[r²SCAN+D3(BJ)] SnPt2STe4Se (Cm, No. 8), shear strain of +1.5% between the [001] and [010] directions: mean NN distance = 2.593 angstrom, minimum first-shell distance around Te = 2.657 angstrom, distance from Te to its farthest first-shell neighbor = 3.537 angstrom
[HSE06+D3] Sb2Se2Te (R3m, No. 160), shear strain of +3.6% between the [11-20] and [0001] directions: mean NN distance = 2.881 angstrom, minimum first-shell distance around Sb = 2.791 angstrom, distance from Sb to its farthest first-shell neighbor = 2.999 angstrom
[GGA-PBEsol] Co2Mg3 (P-3m1, No. 164), in the unit cell of Co2In3: mean NN distance = 2.466 angstrom, mean first-shell distance at the Mg site = 2.831 angstrom
[r²SCAN] GeSeTe, 2D form, +1% in-plane biaxial strain: mean NN distance = 2.667 angstrom, thickness t measured between outermost atomic centres = 3.232 angstrom, minimum first-shell distance around Te = 2.810 angstrom, distance from Te to its farthest first-shell neighbor = 2.810 angstrom
[HSE] In3BP4 (Amm2, No. 38), in the unit cell of Ga3BP4: mean NN distance = 2.148 angstrom, avg. NN distance at the In site (4 neighbors) = 2.379 angstrom
[r²SCAN] Sr2CuPd3P4 (P-4m2, No. 115), in the unit cell of Sr2CuNi3P4: mean NN distance = 2.497 angstrom, mean first-shell distance at the Pd site = 2.354 angstrom
[GGA-PBEsol] MgCdCoAs2O8 (P1, No. 1), +1.6% biaxial strain in (001), no Poisson relaxation: mean NN distance = 1.797 angstrom, minimum first-shell distance around Mg = 1.980 angstrom, distance from Mg to its farthest first-shell neighbor = 2.172 angstrom
[r²SCAN] CdSnSeTe, 2D form, +2% in-plane biaxial strain: mean NN distance = 2.787 angstrom, thickness t measured between outermost atomic centres = 4.964 angstrom, minimum first-shell distance around Te = 2.729 angstrom, distance from Te to its farthest first-shell neighbor = 2.729 angstrom
[r²SCAN+D3(BJ)] SeTe (C2/m, No. 12), +2% biaxial strain in (001), no Poisson relaxation: mean NN distance = 2.595 angstrom, minimum first-shell distance around Te = 2.857 angstrom, distance from Te to its farthest first-shell neighbor = 3.041 angstrom
[r²SCAN] CoPtGeSi (Pmc21, No. 26), shear strain of +3.6% between the [001] and [100] directions: mean NN distance = 2.338 angstrom, minimum first-shell distance around Co = 2.295 angstrom, distance from Co to its farthest first-shell neighbor = 2.925 angstrom
[r²SCAN] CdCoAl4O8 (F-43m, No. 216), in the unit cell of CoCuAl4O8: mean NN distance = 1.900 angstrom, avg. NN distance at the Cd site (4 neighbors) = 2.025 angstrom
[HSE06+D3] SbOCl (P4/nmm), on the lattice of SbOBr: mean NN distance = 2.494 angstrom, avg. NN distance at the Cl site (8 neighbors) = 3.094 angstrom
[r²SCAN] CdZn4O5 (Immm), +4.5% uniaxial strain along [010], other dimensions held: mean NN distance = 2.129 angstrom, minimum first-shell distance around Cd = 2.317 angstrom, distance from Cd to its farthest first-shell neighbor = 2.323 angstrom
[r²SCAN] Ni3In (I4/mmm, No. 139): mean NN distance = 2.584 angstrom, unit-cell edge length a = 3.800 angstrom, unit-cell parameter c = 7.003 angstrom, avg. NN distance at the In site (12 neighbors) = 2.618 angstrom
[r²SCAN] BaNiBiO6 (P312, No. 149), in the unit cell of BaPtBiO6: mean NN distance = 2.017 angstrom, avg. NN distance at the Ni site (6 neighbors) = 1.893 angstrom
[r²SCAN] CdZn3SnO6 (R3m), +4.5% shear strain between [1-100] and [0001]: mean NN distance = 2.017 angstrom, minimum first-shell distance around Sn = 2.030 angstrom, distance from Sn to its farthest first-shell neighbor = 2.267 angstrom
[HSE] Mg2SnS4 (I-42m, No. 121), +3.6% biaxial strain in (100), no Poisson relaxation: mean NN distance = 2.432 angstrom, minimum first-shell distance around S = 2.407 angstrom, distance from S to its farthest first-shell neighbor = 2.498 angstrom
[r²SCAN] Cs4RbAuO2Te (P4/mmm, No. 123), in the unit cell of Cs4RbAuO2Se: mean NN distance = 2.720 angstrom, avg. NN distance at the Te site (12 neighbors) = 3.993 angstrom
[GGA-PBEsol] BaSc2FeO6 (R-3), +0.75% shear strain between [0001] and [1-100]: mean NN distance = 1.997 angstrom, minimum first-shell distance around O = 1.879 angstrom, distance from O to its farthest first-shell neighbor = 2.198 angstrom
[r²SCAN] Ti4AlC2Se (P-6m2, No. 187), in the unit cell of Hf4AlC2Se: mean NN distance = 2.407 angstrom, avg. NN distance at the Ti site (3 neighbors) = 2.229 angstrom
[r²SCAN] ordered HgSn0.5Si0.5P2 (I-4, No. 82), in the unit cell of Hg2GeSiP4: mean NN distance = 2.320 angstrom, avg. NN distance at the Sn site (4 neighbors) = 2.469 angstrom
[r²SCAN] Pd7PbSb2 (Fmmm, No. 69), in the unit cell of Pd7PbAs2: mean NN distance = 2.615 angstrom, avg. NN distance at the Sb site (8 neighbors) = 2.577 angstrom
[r²SCAN] V4Re (I4/m, No. 87), in the unit cell of Ta4Re: mean NN distance = 2.749 angstrom, avg. NN distance at the V site (14 neighbors) = 3.017 angstrom
[r²SCAN] Pb2TeS (P4/mmm), on the lattice of In2TeS: mean NN distance = 2.979 angstrom, avg. NN distance at the Pb site (6 neighbors) = 2.986 angstrom